GGA-PBEsol predicts that CeO2 [Fm-3m] (fluorite structure, (111)[11-2] shear, other stress components relaxed) (remark: the same calculation in r2SCAN missed its lab check; in r2SCAN an instability sets in before the peak) has an ideal shear strength (ISS) taken as the first peak in true stress of 16.8 GPa.
ωB97M-V/SMD//B3LYP-D4 predicts that aqueous Si–O bond cleavage by H2O, assisted by H3PO4, in the low-k organosilicate model cluster Si(CH3)2(OH)-OSi(OH)3 (3 additional explicit water molecules, 1 M etchant, associative mechanism) (remark: this method missed its lab check) has an E_elec(RC) rel. to isolated reactants of -62.6 kJ mol⁻¹, an electronic energy of TS1 (Si–O bond formation and H transfer) relative to the separated reactants of 26.6 kJ mol⁻¹, an E_el(adduct intermediate) − E_el(separated reactants) of 22.5 kJ mol⁻¹, a ΔE(TS2, Si–O cleavage + H transfer) vs. separated reactants of 28.9 kJ mol⁻¹ and an E_elec(PC) rel. to isolated reactants of -52.7 kJ mol⁻¹.